First-principles data

inverse spinel zinc orthostannate (space group P4_122), gallium dopant on a zinc site, on the 4a site with 6 O neighbours at a mean 2.13 Å; r²SCAN with HSE06 band edges + a hydrogenic model with r²SCAN's band mass (remark: the host's gap may be too narrow; this method missed its lab check); trap level Et − Ev (1+/0): 3.24 eV; trap depth Ec − Et (1+/0): 0.03 eV
In atom dissolved interstitially in amorphous Si2N2O, mean over cells' lowest sites; r²SCAN+rVV10 on r²SCAN geometries (remark: not checked against measurements; a learned potential made the glass; charge or spin leaves the guest in some cells; the guest binds to a flaw of the glass in some cells); trap level Et − Ev (1+/0): 2.39 eV
HZO (space group Pc), complex of an oxygen vacancy defect and a zirconium vacancy defect, an ordered alloy, in its lowest form at each charge; HSE06 hybrid DFT (remark: not checked against measurements); trap level Et − Ev (3-/4-): 5.39 eV
aluminum atom replacing gallium in a free-standing GaS monolayer; HSE06 hybrid DFT (remark: the defect holds the carrier little better than the perfect sheet does; such values missed their lab check); trap level Et − Ev (2+/1+): -0.53 eV; trap depth Ec − Et (2+/1+): 3.77 eV; (+2/+1) charge transition level relative to the vacuum level: -7.30 eV; trap level Et − Ev (1+/0): -0.17 eV; trap depth Ec − Et (1+/0): 3.41 eV; (+1/0) charge transition level relative to the vacuum level: -6.95 eV
Mo_S + V_S pair on opposite faces of a free-standing 2H-MoS2 monolayer; r²SCAN+rVV10 (remark: such values missed their lab check); trap level Et − Ev (1+/0): 0.35 eV; trap depth Ec − Et (1+/0): 1.42 eV; (+1/0) charge transition level relative to the vacuum level: -5.81 eV; trap level Et − Ev (0/1-): 1.61 eV; trap depth Ec − Et (0/1-): 0.16 eV; (0/-1) charge transition level relative to the vacuum level: -4.55 eV
orthorhombic tantalum(V) nitride, silicon dopant on a nitrogen site, on the 8f site with 4 Ta neighbours at a mean 2.12 Å; DD-RSH-CAM (remark: a charge may not be stable; a lower state may be missing; this method missed its lab check); trap level Et − Ev (1+/1-): 2.19 eV; trap depth Ec − Et (1+/1-): 0.11 eV
3C-SiC (space group F-43m), Cu on C's site; HSE06 hybrid DFT (remark: less sure for a partly filled d or f shell; a lower state may be missing; this method missed its lab check); trap level Et − Ev (1+/0): 1.78 eV; trap depth Ec − Et (1+/0): 0.45 eV
ZrO2 (space group Pca21), Nb on Zr's site; G0W0@r²SCAN + r²SCAN relaxation energies (remark: less sure for a partly filled d or f shell; the host's gap may be too narrow; not converged with the cell's size; not checked against measurements); trap level Et − Ev (1+/0): 3.97 eV
monoclinic hafnia (space group P2_1/c), complex of a carbon dopant on an oxygen site and a fluorine dopant on an oxygen site, in its lowest form at each charge; DD-r²SCAN (remark: its two charges lie on unlike sites or axes; not checked against measurements); trap level Et − Ev (2+/1-): 3.22 eV; ∂(ε(+2/-1) − E_VBM)/∂P: 15 meV/GPa; pressure coefficient of the energy separation from the (+2/-1) level up to the CBM: -7 meV/GPa
Ir on Mo's site in free-standing monolayer 2H-MoSe2; HSE06 hybrid DFT (remark: such values missed their lab check); trap level Et − Ev (2+/1+): -0.19 eV; trap depth Ec − Et (2+/1+): 2.17 eV; (+2/+1) charge transition level relative to the vacuum level: -5.91 eV; trap level Et − Ev (1+/0): 0.78 eV; trap depth Ec − Et (1+/0): 1.19 eV; (+1/0) charge transition level relative to the vacuum level: -4.94 eV
wurtzite GaN (space group P63mc), Mn on Ga's site next to a vacancy of Ga, net spin 3 μB at charge -2 and 4 μB at charge -3; HSE06 hybrid DFT; trap level Et − Ev (2-/3-): 2.32 eV; trap depth Ec − Et (2-/3-): 0.89 eV
α-quartz SiO2 (space group P3221), interstitial Ir, net spin 2 μB at charge +1 and 1 μB at charge 0, in a metastable form at charge +1; r2SCAN meta-GGA (remark: this method missed its lab check); trap level Et − Ev (1+/0): 3.02 eV; trap depth Ec − Et (1+/0): 3.59 eV
3R-indium monoselenide, bromine dopant on a selenium site, on the 3a site with 3 In neighbours at a mean 2.65 Å; DD-RSH-CAM + a hydrogenic model with r²SCAN's band mass (remark: this method missed its lab check); trap level Et − Ev (1+/0): 1.43 eV; trap depth Ec − Et (1+/0): 0.02 eV
Si2ON2 (space group Cmc21), vanadium (V, which isn't a vacancy) on Si's site; HSE06 hybrid DFT (remark: less sure for a partly filled d or f shell; the host's gap may be too narrow; this method missed its lab check); trap level Et − Ev (1+/0): 1.62 eV; trap depth Ec − Et (1+/0): 4.98 eV; trap level Et − Ev (0/1-): 3.30 eV; trap depth Ec − Et (0/1-): 3.29 eV
Se substituting for Sn in free-standing monolayer 1T-SnSe2; dielectric-dependent range-separated hybrid r²SCAN (remark: the defect holds the carrier little better than the perfect sheet does; one charge is never the lowest in HSE06 (negative U); such values missed their lab check); trap level Et − Ev (1+/0): 0.06 eV; trap depth Ec − Et (1+/0): 2.30 eV; (+1/0) charge transition level relative to the vacuum level: -6.98 eV
IGZO (space group P2/m), complex of an aluminum dopant on a zinc site and an oxygen vacancy defect, with its cations ordered, on the O site with 3 In + 1 Zn neighbours at a mean 2.12 Å, net spin 1 μB at charge +2 and 0 μB at charge +1, in a metastable form at charge +1; HISS (remark: one charge is never the lowest (negative U); the pair isn't bound at some charges; this method missed its lab check); trap level Et − Ev (2+/1+): 3.14 eV; trap depth Ec − Et (2+/1+): 0.90 eV
α-quartz germania, zinc interstitial; DD-RSH-CAM (remark: a lower state may be missing; the host's gap may be too wide; this method missed its lab check); trap level Et − Ev (2+/0): 6.04 eV; trap depth Ec − Et (2+/0): 2.63 eV
Mg substituting for W in free-standing monolayer 2H-WSe2; HSE06 hybrid DFT (remark: a charge is only barely stable; such values missed their lab check); trap level Et − Ev (1-/2-): 2.04 eV; trap depth Ec − Et (1-/2-): 0.04 eV; (-1/-2) charge transition level relative to the vacuum level: -3.43 eV
trigonal tellurium, oxygen on a lattice site; r²SCAN+rVV10 with HSE06 band edges (remark: an unsure finite-size correction; a charge may not be stable; spin-orbit coupling matters here, and is left out; this method missed its lab check); trap level Et − Ev (0/2-): 0.46 eV; trap depth Ec − Et (0/2-): 0.15 eV
single Bi adatom on a freestanding 1T-PtS2 monolayer; dielectric-dependent range-separated hybrid r²SCAN (remark: depends on the cell's size; such values missed their lab check); trap level Et − Ev (1+/0): 1.42 eV; trap depth Ec − Et (1+/0): 1.74 eV; (+1/0) charge transition level relative to the vacuum level: -5.85 eV
A-type lanthana, molybdenum dopant on a lanthanum site; G0W0@r²SCAN + r²SCAN relaxation energies (remark: less sure for a partly filled d or f shell; r2SCAN misplaces the host's 4f levels; the host's gap may be too narrow; not converged with the cell's size; not checked against measurements); trap level Et − Ev (3+/2+): 2.41 eV
β-silicon nitride (space group P6_3/m), arsenic dopant on a nitrogen site, on the N site with 3 Si neighbours at a mean 1.74 Å, net spin 1 μB at charge -3 and 0 μB at charge -4; r2SCAN meta-GGA (remark: it has rearranged away from the named sites; one charge is never the lowest (negative U); an unsure charge correction; this method missed its lab check); trap level Et − Ev (3-/4-): 4.36 eV; trap depth Ec − Et (3-/4-): 0.63 eV
Rh atom dissolved interstitially in amorphous Si3N4, mean over cells' lowest sites; r²SCAN+rVV10 on r²SCAN geometries (remark: not checked against measurements; a learned potential made the glass; the guest binds to a flaw of the glass in some cells); trap level Et − Ev (2+/1+): 0.11 eV; trap level Et − Ev (1+/0): 1.29 eV; trap level Et − Ev (0/1-): 1.55 eV
wurtzite aluminum nitride, mercury dopant on an aluminum site, in its lowest form at each charge; DD-r²SCAN (remark: not checked against measurements); trap level Et − Ev (1+/0): 1.06 eV; ∂(ε(+1/0) − E_VBM)/∂P: -2 meV/GPa; pressure coefficient of the energy separation from the (+1/0) level up to the CBM: 45 meV/GPa